a HoAs(100) (Fm-3m) contact on Ge3N4(10-10) (P31c) was studied in r²SCAN+rVV10 with HSE06 band edges (remark: this method failed a lab check: a barrier's change between two metals on one substrate; 4f levels left out), where its n-SBH equals 1.92 eV and its p-SBH equals 1.90 eV. YSe in contact with β-Ga2O3(001) was studied in r²SCAN with HSE06 band edges (remark: this method failed its lab check), where its n-SBH equals 0.45 eV and its p-SBH equals 3.74 eV. Within r²SCAN with HSE06 band edges, NiSi2 in contact with Ga2AsSb(110) (remark: this method failed a lab check: a barrier's change between two contacts on one III–V crystal; this method failed a lab check: a barrier's change between two nitrides or other such compounds on Si or Ge) is found to have an n-SBH of 0.08 eV and a p-SBH of 0.34 eV. Within r²SCAN with HSE06 band edges, PdSn on InP(110) (remark: this method failed its lab check) is found to have an n-SBH of 0.60 eV and a p-SBH of 0.73 eV.